First-principles data

formula, symmetry, theory, result
tetragonal BeTa2, "I4/mcm, #140", DFT (r2SCAN), worst-axis ρ0λ 14.6 ×10⁻¹⁶ Ω m²
orthorhombic Ni5PtZn2, "Cmmm, #65", DFT (r2SCAN), worst-axis ρ0λ 9.86 ×10⁻¹⁶ Ω m²; spin polarization P of the electric current 26 %
monoclinic Ag2CaSn2, "C2/m, #12", DFT (r2SCAN), worst-axis ρ0λ 19.2 ×10⁻¹⁶ Ω m²
tetragonal As2Pd7Sn, "I4/mmm, #139", DFT (r2SCAN), worst-axis ρ0λ 23.1 ×10⁻¹⁶ Ω m²
orthorhombic La2Ni3Zn, "Fmmm, #69", DFT (r2SCAN), worst-axis ρ0λ 17.0 ×10⁻¹⁶ Ω m²
orthorhombic B4NbZr, "Immm, #71", DFT (r2SCAN), worst-axis ρ0λ 10.5 ×10⁻¹⁶ Ω m²
Y3Cu2Sn4, C2/m, DFT (r2SCAN), worst-axis ρ0λ 43.8 ×10⁻¹⁶ Ω m²
tetragonal Ge3Rh4SnSr2, "P-4m2, #115", DFT (r2SCAN), worst-axis ρ0λ 60.2 ×10⁻¹⁶ Ω m²